{"compound": "hexagonal La2O3", "space_group": "P-3m1", "system": "interstitial Pd", "method": "DD-RSH-CAM", "remark": "a further charge may be stable; a lower state may be missing; this method missed its lab check", "lowest stable charge [e]": -2}
{"compound": "Al4Sb3As", "space_group": "P-43m", "system": "P on Al's site, an ordered alloy", "method": "HSE06", "lowest stable charge [e]": 0.00}
{"compound": "wurtzite cadmium selenide", "space_group": "P6_3mc, #186", "system": "Nb_Cd", "method": "HSE06", "remark": "a further charge may be stable", "lowest stable charge [e]": 0.00}
{"compound": "rhombohedral lithium niobate", "space_group": "R3c, #161", "system": "Na_Nb", "method": "HSE06", "lowest stable charge [e]": -4}
{"compound": "rhombohedral perovskite lanthanum aluminate", "system": "Au_i", "method": "DD-RSH-CAM", "remark": "a further charge may be stable; a lower state may be missing; the guest may have taken a host atom's site; this method missed its lab check", "lowest stable charge [e]": -1}
{"compound": "ordered Hf0.5Zr0.5O2", "space_group": "P-1, #2", "system": "Pt_Zr, alloy with an ordered atomic arrangement", "method": "DD-RSH-CAM", "lowest stable charge [e]": -4}
{"compound": "B-Nb2O5", "space_group": "C2/c", "system": "interstitial F", "method": "r²SCAN with HSE06 band edges", "remark": "a lower state may be missing; a further charge may be stable", "lowest stable charge [e]": -1}
{"compound": "cubic dysprosium oxide", "system": "Ni_i", "method": "HSE06", "remark": "a lower state may be missing; a further charge may be stable; this method missed its lab check", "lowest stable charge [e]": 0.00}
{"compound": "ordered Mg0.5Zn0.5O", "space_group": "Pmc2_1, #26", "system": "Ir_Mg, alloy with an ordered atomic arrangement", "method": "HSE06", "remark": "a further charge may be stable; a charge may not be stable", "lowest stable charge [e]": -1}
{"compound": "2H-MoSe2", "space_group": "P63/mmc", "system": "Ir on Mo's site", "method": "DD-RSH-CAM", "remark": "a charge may not be stable; a lower state may be missing; a further charge may be stable", "lowest stable charge [e]": -1}
{"compound": "ordered Sc0.125Al0.875N", "space_group": "Cm, #8", "system": "Pd_Sc, alloy with an ordered atomic arrangement", "method": "r²SCAN with HSE06 band edges", "lowest stable charge [e]": -3}
{"compound": "Aurivillius-phase SrBi2Ta2O9", "space_group": "Cmc21", "system": "Ce on Sr's site", "method": "r²SCAN with HSE06 band edges", "remark": "a lower state may be missing; a further charge may be stable; not checked against measurements", "lowest stable charge [e]": 0.00}
{"compound": "Si2CN4", "space_group": "Aea2", "system": "Ta on Si's site", "method": "DD-RSH-CAM", "remark": "a charge may not be stable; a further charge may be stable; the carriers may be the host's own; this method missed its lab check", "lowest stable charge [e]": -4}
{"compound": "cubic calcium fluoride", "system": "Rh_Ca", "method": "DD-RSH-CAM", "remark": "a further charge may be stable; a charge may not be stable", "lowest stable charge [e]": -5}
{"compound": "ordered In0.75Al0.25As", "space_group": "P-43m, #215", "system": "Pd_In, alloy with an ordered atomic arrangement", "method": "HSE06", "lowest stable charge [e]": -1}
{"compound": "ordered Ga0.25Al0.75P", "space_group": "P-43m, #215", "system": "Pt_i, alloy with an ordered atomic arrangement", "method": "HSE06", "remark": "a lower state may be missing; this method missed its lab check", "lowest stable charge [e]": 0.00}
{"compound": "Ge4SeS3", "space_group": "P-1", "system": "Nb on Ge's site, an ordered alloy, on the 2i site with 3 S neighbours at a mean 2.44 Å", "method": "DD-RSH-CAM", "lowest stable charge [e]": -1}
{"compound": "YAl3N4", "space_group": "Cm, #8", "system": "Re_Y, alloy with an ordered atomic arrangement", "method": "DD-RSH-CAM", "remark": "a charge may not be stable", "lowest stable charge [e]": -2}
{"compound": "Al7BN8", "space_group": "Cm, #8", "system": "Fe_B, alloy with an ordered atomic arrangement", "method": "r²SCAN with HSE06 band edges", "remark": "a charge may not be stable; the carriers may be the host's own; this method missed its lab check", "lowest stable charge [e]": -2}
{"compound": "LiNbO3-type lithium tantalate", "system": "Ag_Ta", "method": "HSE06", "remark": "a further charge may be stable", "lowest stable charge [e]": -4}
{"compound": "ordered In0.25Al0.75P", "space_group": "P-43m, #215", "system": "Ru_i, alloy with an ordered atomic arrangement", "method": "HSE06", "remark": "a lower state may be missing; a charge may not be stable; this method missed its lab check", "lowest stable charge [e]": -2}
{"compound": "cubic strontium titanate", "space_group": "Pm-3m, #221", "system": "Ca_Sr", "method": "HSE06", "lowest stable charge [e]": 0.00}
{"compound": "sellaite (magnesium fluoride)", "system": "Se_F", "method": "HSE06", "remark": "a further charge may be stable; not checked against measurements", "lowest stable charge [e]": -1}
{"compound": "ordered Ga0.75Al0.25P", "space_group": "P-43m, #215", "system": "Re_Ga, alloy with an ordered atomic arrangement", "method": "DD-RSH-CAM", "lowest stable charge [e]": -1}
{"compound": "CuAu-ordered Ga0.5Al0.5As", "space_group": "P-4m2, #115", "system": "Ir_Ga, alloy with an ordered atomic arrangement", "method": "r²SCAN with HSE06 band edges", "lowest stable charge [e]": -1}